DFT results

MgZr6N (magnesium zirconium nitride) [#2], point defect Nb_Zr (14-fold site), 1 out of 18 by r2SCAN meta-GGA => electronic DOS in a window of about ±0.4 eV centered on the Fermi energy 0.869 states/eV per atom
Hf-Fe-Al compound HfFe2Al [#123], point defect Zr_Hf, x_Zr = 25% by PBEsol+SOC => electronic DOS in a window of about ±0.4 eV centered on the Fermi energy 1.065 states/eV per atom, total spin moment per cell 2.66 μB, max. atomic spin moment ms 0.398 μB, maximum absolute local orbital moment 0.028 μB